Simulation summary

Formula & System & Functional & Remark & Result \\
\hline
aqueous-phase NH3 attack that cleaves the Al–O bond of the Al-silicate model cluster Al(OH)2(H2O)-OSi(OH)3 & extra explicit waters: 3, etchant: 1 M, path: new group binds to the metal first & r2SCAN-D4/SMD//B3LYP-D4 & this method missed its lab check; includes the metal's uptake of water; the metal may hold too few waters; forms with a further bridge, which can be much lower, were left out & Gibbs free energy of the product complex relative to the separated reactants at 25 °C -4.8 kJ mol⁻¹ \\
amorphous Si3N4 slab terminated by F (4.3 per nm²) and NH (4.3 per nm²) & reaction N-H* + Ru(tmm)(CO)3 → N-Ru(CO)3(tmm·H)* (Ru(tmm)(CO)3 = tricarbonyl(trimethylenemethane)ruthenium), cell footprint 1.16 nm² & r2SCAN+rVV10 & this method missed its lab check on barriers; its edge-sharing tetrahedra may be unusually reactive; one patch of a glass that a learned potential made; the saddle may be that of another motion; the slab has a lower form & ΔE‡ (from the adsorbed state) 1.45 eV; apparent barrier (transition state vs. separated reactants) 0.77 eV \\
clean (110) surface of tungsten & reaction Mo(CO)6 → Mo(CO)5* + CO* at a full inhibitor layer of benzaldehyde (bound by benzaldehyde → C7H5O* + ½ H2; 2.0 per nm²), cell footprint 1.48 nm² & rev-vdW-DF2//r2SCAN+rVV10 & not checked against measurements; from a constrained structure, not a true saddle & apparent barrier (transition state vs. separated reactants) 0.32 eV; ΔE‡ (from the adsorbed state) 0.69 eV; E_TS(inhibited) − E_TS(uninhibited), each at its best site 5.16 eV \\
hydroxylated monoclinic HfO2(001), with 7.6 bridging OH per nm² & reaction O-H* + WF6 → O-WF5* + HF (first ligand exchange), calculated in a cell of 1.06 square nanometers & HSE06-D3(BJ)//r2SCAN+rVV10 & r2SCAN+rVV10 missed its lab check on barriers; a barrierless path may exist; other bonds change too; the saddle may be that of another motion & activation barrier (from an intermediate) 0.99 eV; ΔE‡ relative to separated reactants -0.62 eV; reverse barrier (from an intermediate) 0.99 eV \\